DFT results

According to VASP (PBEsol), as-grown cubic BN with 10^18.5 cm⁻³ Si doping (growth conditions: 1100 °C, anion share 0) has a dopant chemical potential relative to saturation of 3.37 eV. At the VASP (PBEsol) level, CuGaSe2 with 27% CuGaS2, doped with 10^18 cm⁻³ Na, grown at 575 °C with anion share 0.9 and copper share 0.9 and 10^0 bar of hydrogen (remark: hydrogen from H2 or its compound with the anion, whichever gives it the lower chemical potential) shows a dopant chemical potential relative to saturation of -0.0946 eV. At the VASP (PBEsol with hybrid band edges) level, GaAs grown at 1000 °C with anion share 0.3, incorporating 30% GaP and 10^19.15 beryllium atoms per cm³ shows a dopant chemical potential relative to saturation of -0.402 eV. According to HSE (33% exact exchange) defect and phase energies in mass action, GaP with 10^19.3 beryllium dopant atoms per cubic centimetre, synthesized at 1000 °C with the anion share set to 0.5 has a dopant chemical potential relative to saturation of -0.0572 eV. According to HSE (33% exact exchange) defect and phase energies in mass action, InP with 10^17 magnesium dopant atoms per cubic centimetre, synthesized at 700 °C with the anion share set to 0.7 has a dopant chemical potential relative to saturation of -0.330 eV. At the HSE (33% exact exchange) defect and phase energies in mass action level, ZnTe–MgTe alloy (36% MgTe) doped with P to 10^18.5 cm⁻³, grown at 830 °C, anion share 0.67 and a hydrogen partial pressure of 10^−1 bar, with a post-growth anneal at 450 °C shows a dopant chemical potential relative to saturation of 0.192 eV. According to HSE (33% exact exchange) defect and phase energies with PBEsol corrections in mass action, GaAs, doped with 10^15.5 cm⁻³ C, grown at 550 °C with anion share 0.42 has a dopant chemical potential relative to saturation of 1.24 eV. According to HSE06 defect energies in mass-action equilibrium, CuScO2, doped with 10^19.82 cm⁻³ Mg, grown at 900 °C with anion share 0.7 and copper share 1 has a dopant chemical potential relative to saturation of 0.00839 eV. At the DFT code (r2SCAN) level, CuGaSe₂–CuInSe₂ alloy (50% CuInSe₂) doped with Zn to 10^15.7 cm⁻³, grown at 550 °C, anion share 1, copper share 1 and a hydrogen partial pressure of 10^0 bar, with a post-growth anneal at 350 °C shows a dopant chemical potential relative to saturation of -0.970 eV. At the HSE (33% exact exchange) defect and phase energies in mass action level, ZnTe, doped with 10^19.38 cm⁻³ P, grown at 1000 °C with anion share 0.2 shows a dopant chemical potential relative to saturation of -0.163 eV. According to our DFT code (r2SCAN), a crystal of CuGaO₂ with magnesium doping of 10^20.53 per cm³, thermally annealed at 410 °C following 410 °C growth at anion share 0.62 and copper share 1 under hydrogen at 10^−1 bar (remark: hydrogen from H2 or its compound with the anion, whichever gives it the lower chemical potential) has a dopant chemical potential relative to saturation of -0.371 eV. At the VASP (PBEsol with hybrid band edges) level, a crystal of CuAlO₂ grown at anion share 1, copper share 0.5 and a temperature of 1100 °C, with sodium doping of 10^20.7 per cm³ shows a dopant chemical potential relative to saturation of 0.445 eV. At the HSE06 defect energies in mass action level, InSe, doped with 10^17.7 cm⁻³ Cd, grown at 650 °C with anion share 0.78 shows a dopant chemical potential relative to saturation of 0.0797 eV. According to HSE (33% exact exchange) defect and phase energies in mass action, ZnTe with 6% MgTe, doped with 10^18.7 cm⁻³ Li, grown at 925 °C with anion share 1 and 10^−2.5 bar of hydrogen, annealed at 900 °C has a dopant chemical potential relative to saturation of -0.486 eV. At the HSE (33% exact exchange) defect and phase energies with PBEsol corrections in mass action level, GaAs with 10^17 zinc dopant atoms per cubic centimetre, synthesized at 550 °C with the anion share set to 0.3 shows a dopant chemical potential relative to saturation of -0.707 eV. At the VASP (PBEsol with hybrid band edges) level, CuAlO2, doped with 10^15.7 cm⁻³ Mg and 10^16 cm⁻³ Ag, grown at 688 °C with anion share 0.2 and copper share 0.9 shows a dopant chemical potential relative to saturation of -0.636 eV. At the HSE (33% exact exchange) defect and phase energies in mass action level, GaP, doped with 10^18.1 cm⁻³ C, grown at 1000 °C with anion share 0 and 10^−2 bar of hydrogen, annealed at 500 °C shows a dopant chemical potential relative to saturation of 0.915 eV.